Simulation summary

cubic boron nitride, V<sub>B</sub>–H<sub>i</sub> center, charge 0, C3v symmetry, local vibrational mode: the only one, mainly a stretch of N-H by PBEsol at r²SCAN's lattice => ω<sub>harm</sub> 3099 cm^-1
otherwise H-passivated (110) surface of Si, band of the umbrella of SiH3 bonded to Ge (one mode per cell) at the reacting site before the step SiH3* → SiH* + H2(g) (at two bonded surface atoms (Ge-SiH3 and Ge-H)), supercell cross-section 1.3 nm² by r²SCAN+rVV10 => harmonic vibrational wavenumber ν̃ 864 cm^-1, harmonic frequency with H replaced by D 638 cm^-1
β-gallia (space group C2/m, #12), point defect N<sub>i</sub>, charge +2, C1 symmetry, local vibrational mode: the highest of 2, mainly a stretch of O-N by HSE06 at r²SCAN's lattice (remark: its lab check passed, but had no case like this) => ω<sub>harm</sub> 1345 cm^-1
a-SiO<sub>2</sub> terminated by OH at an areal density of 4.1 nm⁻², band of the Si-O stretch of O bonded to two Si (mixed with the O-Si stretch of SiH3 bonded to O; one mode per cell) at the reacting site after the step O-H* + SiH3(NiPr2) → O-SiH3* + HNiPr2, supercell cross-section 1.5 nm² by DFT (PBEsol) (remark: such values missed their lab check in r2SCAN+rVV10; one small patch, and a learned potential made the glass; the product may have lower forms) => harmonic vibrational wavenumber ν̃ 1101 cm^-1
hydroxylated α-Al<sub>2</sub>O<sub>3</sub>(0001) with a bridging OH density of 15.3 nm⁻², band of the symmetric C-H stretch of CH3 bonded to Si (2 modes per cell) at the reacting site after the step O-H* + SiMe2(NMe2)2 → O-SiMe2(NMe2)* + HNMe2, supercell cross-section 1.4 nm² by rev-vdW-DF2 (remark: such values missed their lab check in r2SCAN+rVV10; the product may have lower forms) => intensity-weighted band centre (harmonic) 2926 cm^-1
4H-SiC (space group P63mc), C on Si's site next to interstitial C, 4H polytype, charge +1, Cs symmetry, local vibrational mode: the 3rd highest of 7 by RPBE at r²SCAN's lattice => ω<sub>harm</sub> 1096 cm^-1
hydroxylated hexagonal La<sub>2</sub>O<sub>3</sub>(0001) at a coverage of 10.0 OH per nm², band of the O-H stretch of weakly hydrogen-bonded OH bonded to three La (one mode per cell), supercell cross-section 1.2 nm² by r²SCAN+rVV10 (remark: such values missed their lab check in r2SCAN+rVV10; one of several forms of this termination) => harmonic vibrational wavenumber ν̃ 3719 cm^-1, harmonic frequency with H replaced by D 2707 cm^-1
AlN(10-10) fully covered with Al–NH<sub>2</sub> and N–H groups (one adsorbate per top-layer Al or N), band of the rock of CH3 bonded to N (mixed with the antisymmetric N-C stretch of CH3 bonded to N; the 2nd highest in wavenumber of 3 such; 10 modes per cell) at the reacting site after the step N-H* + Hf(NMe2)4 → N-Hf(NMe2)3* + HNMe2, supercell cross-section 0.9 nm² by DFT (PBEsol) (remark: the product may have lower forms) => intensity-weighted band centre (harmonic) 1097 cm^-1
wurtzite zinc monoxide, point defect C<sub>O</sub>, charge -1, Cs symmetry, local vibrational mode: the 2nd highest of 3, mainly a stretch of Zn-C by HSE06 at r²SCAN's lattice (remark: its lab check passed, but had no case like this; may lie within the host's longitudinal optical band) => ω<sub>harm</sub> 608 cm^-1
uncovered (0001) face of ruthenium, band of the symmetric C-H stretch of CH3 bonded to N (4 modes per cell) at the reacting site after the step Hf(NMe2)4 → Hf(NMe2)3* + NMe2*, supercell cross-section 1.0 nm² by rev-vdW-DF2 (remark: such values missed their lab check in r2SCAN+rVV10; the product may have lower forms) => intensity-weighted band centre (harmonic) 2830 cm^-1
hexagonal gallium mononitride, H<sub>i</sub>–H<sub>i</sub> center, charge 0, C3v symmetry, local vibrational mode: the 3rd highest of 3, mainly a rattling of the whole H2 molecule by RPBE at r²SCAN's lattice => ω<sub>harm</sub> 882 cm^-1
OH-covered monoclinic HfO<sub>2</sub>(-111) (2.3 terminal OH nm⁻², 2.3 bridging OH nm⁻²), band of the Si-O stretch of O bonded to two Hf and Si (mixed with the skeletal bend at Si bonded to three C and O; one mode per cell) at the reacting site after the step O-H* + SiMe3(NMe2) → O-SiMe3* + HNMe2, supercell cross-section 1.3 nm² by r²SCAN+rVV10 (remark: such values missed their lab check in r2SCAN+rVV10; the product may have lower forms) => harmonic vibrational wavenumber ν̃ 906 cm^-1, harmonic frequency with H replaced by D 895 cm^-1
zinc-blende SiGe (space group F-43m), interstitial Si, an ordered alloy, charge 0, C1 symmetry, local vibrational mode: the 3rd highest of 4, in a phonon gap by RPBE at r²SCAN's lattice (remark: its lab check passed, but had no case like this) => harmonic vibrational frequency (64-site supercell, single k-point) 305 cm^-1
tungstenite (tungsten(IV) sulfide) (space group P6<sub>3</sub>/mmc, #194), point defect H<sub>i</sub>, 2H polytype, at the measured lattice, charge +1, D3h symmetry, local vibrational mode: the highest of 3, 2-fold degenerate by RPBE => ω<sub>harm</sub> 1580 cm^-1
ordered Hf<sub>0.5</sub>Zr<sub>0.5</sub>O<sub>2</sub> (space group Pc, #7), V<sub>Hf</sub>–H<sub>i</sub> center, polar orthorhombic phase, Hf and Zr in alternate (001) planes, charge -3, C1 symmetry, local vibrational mode: the 2nd highest of 2, a bend or wag of H across its bond to O by RPBE at r²SCAN's lattice => ω<sub>harm</sub> 833 cm^-1
alpha-germanium, N<sub>Ge</sub>–P<sub>Ge</sub> center, at the measured lattice, charge 0, C3v symmetry, local vibrational mode: the highest of 3, 2-fold degenerate by RPBE => harmonic vibrational frequency (64-site supercell, single k-point) 573 cm^-1
(0001) face of beta-Si<sub>3</sub>N<sub>4</sub> carrying 6.0 NH<sub>2</sub> sites and 6.0 NH sites per nm², band of the symmetric N-H stretch of weakly hydrogen-bonded NH2 bonded to Si (2 modes per cell) at the reacting site before the step N-H* + SiMe2(NMe2)2 → N-SiMe2(NMe2)* + HNMe2, supercell cross-section 1.5 nm² by DFT (PBEsol) (remark: such values missed their lab check in r2SCAN+rVV10) => intensity-weighted band centre (harmonic) 3366 cm^-1
gaseous Mg(NH2)⁺, singlet, cation of: amidomagnesium by ωB97X-D3(BJ) => harmonic normal-mode frequency no. 1 of 6 counted from the lowest 114 cm^-1, harmonic normal-mode frequency no. 2 of 6 counted from the lowest 612 cm^-1, harmonic normal-mode frequency no. 3 of 6 counted from the lowest 793 cm^-1, harmonic normal-mode frequency no. 4 of 6 counted from the lowest 1539 cm^-1, harmonic normal-mode frequency no. 5 of 6 counted from the lowest 3594 cm^-1, harmonic normal-mode frequency no. 6 of 6 counted from the lowest 3680 cm^-1
m-zirconium oxide, La<sub>Zr</sub>–H<sub>i</sub> center, charge -2, C1 symmetry, local vibrational mode: the highest of 3 by HSE06 at r²SCAN's lattice => harmonic vibrational frequency (72-site supercell, single k-point) 1270 cm^-1